Computed values

Within RPBE ΔSCF on r²SCAN+rVV10 geometries, a surface Ru atom (bonded to 9 Ru, and to Cl and Mo of the adsorbate; 0.1 Å above the adsorbate-free surface's top heavy atom) beside reacted MoOCl4 (split into ClMoO (on Ru) and 3 × Cl (on Ru)) on pristine Ru(0001) (coverage 0.99 per nm²) (remark: its lab check passed, but had no case like this; other products may be lower) is found to have a Ru 3d5/2 core-electron binding energy (CEBE) from E_F on a scale anchored to one measured line of 279.91 eV and a Ru 3d5/2 core-level shift with respect to the substrate line of -0.08 eV.